Simulation summary

r²SCAN predicts that Zr4Nb4AlGa3 (space group Amm2, #38) has a mean bond length at the Al site for 9-fold coordination of 2.823 Å.